BaMgTe2 (R3m) by DFT (PBEsol) => lowest zone-center optical phonon frequency (negative if imaginary) 74.62 cm-1, average lattice thermal conductivity at 300 K 1.895 W/(m K), lattice contribution to the thermal conductivity normal to the c axis at 300 K 1.685 W/(m K), c-axis component of the lattice thermal conductivity tensor at 300 K 2.315 W/(m K), directionally averaged lattice thermal conductivity at 300 K without isotope scattering 1.914 W/(m K)
HfCuNi (I4mm), fixed HfPdNi cell by DFT (r2SCAN) => ρλ figure of merit for basal-plane transport 13.47 10⁻¹⁶ Ω m², ρ0λ along c 17.93 10⁻¹⁶ Ω m²